Calculated properties

Formula & Space group & Case & Theory & Result \\
\hline
ZnSiN$_{2}$ & R3m, rhombohedral & - & TASK & calculated smallest valence-to-conduction band gap at the same k-point 1.808 eV \\
InGaAl4P6 & No. 156 & - & HSE06 & calculated smallest valence-to-conduction band gap at the same k-point 2.105 eV \\
NaInS$_{2}$ (sodium indium sulfide) & R$\bar{3}$m, rhombohedral & - & HSE06 & calculated smallest valence-to-conduction band gap at the same k-point 3.041 eV \\
ordered ZnS$_{0.5}$Se$_{0.25}$Te$_{0.25}$ & Pm, monoclinic & +0.8% uniaxial strain parallel to [100] & DD-RSH-CAM & calculated smallest valence-to-conduction band gap at the same k-point 2.361 eV \\
CoAsO$_{4}$ & C2/m, monoclinic & under 6 GPa pressure & GW (G₀W₀@r²SCAN) & calculated smallest valence-to-conduction band gap at the same k-point 3.221 eV \\
Mg$_{2}$PbSiSb$_{4}$ & I$\bar{4}$, tetragonal & (001) in-plane biaxial strain of -0.8% & HSE12 & calculated smallest valence-to-conduction band gap at the same k-point 1.107 eV; energy relative to the unstrained structure 0.757 meV atom⁻¹; average in-plane stress (tensile positive) -0.460 GPa \\
CaMg2Bi2 & P-3m1 & +1.5% biaxial strain in the (0001) plane, other dimensions held & LDA & calculated smallest valence-to-conduction band gap at the same k-point 0.455 eV \\
LiAgSO$_{4}$ & I$\bar{4}$, tetragonal & - & revM06 & calculated smallest valence-to-conduction band gap at the same k-point 7.247 eV \\